DFT results

Calculations on WCr3O12 [Pm] (+1.2% biaxial strain parallel to (001)) with rev-vdW-DF2 yield an average volume per atom of 12.1 Å^3/atom.
Calculations on BaCa2Sn3O9 [P4/mmm] with rigid-ion Morse (force field) (remark: without LO-TO splitting) yield a maximum zone-center phonon frequency (no LO-TO splitting) of 797 cm-1.
With GFN1-xTB (tight binding), we obtain for ordered GaP0.25As0.5Sb0.25 [P1] (P1-ordered, unlike-pair fraction 80%) a ΔE vs. Cm order of -3.175 meV per atom.
With DFT-r2SCAN, we obtain for SrZrNi2Ga2 [Imm2] (at 0.5 gigapascals) a mean density of states in a window of roughly ±0.2 eV centred on EF of 0.691 states/eV per atom.
With DFT-PBEsol, we obtain for ordered Si0.5Ge0.375Sn0.125 [P3m1] a formation energy per atom of 0.08 eV/atom.
With DFT (LDA), we obtain for AuGaBr4 [C2/m] (remark: without LO-TO splitting) a maximum zone-center phonon frequency (no LO-TO splitting) of 283 cm-1.
With DFT-PBE, we obtain for ordered Rb0.5K0.5LuS2 [C2/m] (remark: doubtful) an electron effective mass of 0.53 mₑ.
With PET-OMat-S (machine-learned potential), we obtain for ordered CdS0.6Te0.4 [R3m] (remark: without LO-TO splitting) a maximum zone-center phonon frequency (no LO-TO splitting) of 272 cm-1.
Calculations on TaNbMoP3 [R3] (+0.8% biaxial strain parallel to (10-10)) with SevenNet-0 (machine-learned potential) yield an energy difference ΔE with respect to the unstrained lattice of 1.789 meV per atom and a ⟨σ∥⟩ (tension positive) of 2.317 GPa.
Calculations on ordered Sr0.5Ca0.5O [P-6m2] (+2% [1-100] uniaxial strain) with PET-OMAD-S+D3(BJ) (machine-learned potential) yield an energy difference ΔE with respect to the unstrained lattice of 2.676 meV per atom and an axial stress under uniaxial loading (tensile positive) of 2.973 GPa.
Calculations on Tl2RbBiI6 [Fm-3m] with SevenNet-0 (machine-learned potential) yield a single-crystal elastic constant C11 of 35.03 GPa, a single-crystal elastic constant C12 of 11.15 GPa and a single-crystal elastic constant C44 of 0.20 GPa.
Calculations on YGaAl2N4 [P-42m] with DFT-r2SCAN yield a formation energy per atom of -1.25 eV/atom.